DFT results

Formula & Symmetry & Case & Theory & Result \\
\hline
PdNi3GeSi & #11 & (010) surface plane, film thickness 5.6 Å & DFT (PBE) & avg. NN distance rNN 2.366 Å; film thickness (nucleus to nucleus) 4.155 Å; shortest interatomic contact 2.269 Å \\
zinc telluride & - & neutral vacancy on the tellurium sublattice, 32-atom supercell & DFT (PBE) & mean outward displacement of first-shell atoms from the defect site -0.084 Å; displacement d_max of the most displaced host atom 0.928 Å \\
InGaPAs & R3m & (11-20) surface, 4.1 Å film & hybrid DFT (HSE06) & calculated E_gap 2.43 eV \\
LiPO2H2 & C2/m & - & DFT-LDA & calculated E_gap 4.84 eV \\
W3CrMo2N6 & #146 & - & PET-OMat-S (machine-learned potential) & formation energy -0.39 eV per atom \\
HfSn2STe4Se & - & 2D form & PET-OMat-S (machine-learned potential) & ΔE_mix vs. isostructural 2D HfSn2SSe5 and 2D HfSn2STe5 13.26 meV atom⁻¹ \\
WMo5 & #12 & - & rev-vdW-DF2 & electronic DOS in a window of about ±0.2 eV centered on the Fermi energy 0.583 states/eV per atom \\
BiSbTe3 & - & As substituting for Te (next to 2 Bi and 4 Sb) in a sheet, 16.7% As & DFT (r2SCAN) & E_vac − EF 5.21 eV \\